{"compound": "Cu2Ga3", "space_group": "P-3m1", "system": "fixed Cu2Al3 cell", "method": "r2SCAN", "N(E) within ~0.2 eV of EF [states/eV per atom]": 0.336}
{"compound": "Hf2ZrTaN4", "space_group": "Pmm2", "method": "HSE06", "N(E) within ~0.2 eV of EF [states/eV per atom]": 0.308}